Computed values

Calculations on tungsten-molybdenum-tantalum glass (59 at.% W, 33 at.% Mo and 8 at.% Ta) with DFT (r2SCAN) (remark: a learned potential made the glass; some cells are partly ordered; this method failed its lab check) yield a total thermal conductivity (100 K) of 2.42 W/(m K), a total thermal conductivity (150 K) of 3.45 W/(m K), a total thermal conductivity (200 K) of 4.46 W/(m K), a total thermal conductivity (250 K) of 5.46 W/(m K), a total thermal conductivity (400 K) of 8.47 W/(m K) and a total thermal conductivity (500 K) of 10.5 W/(m K).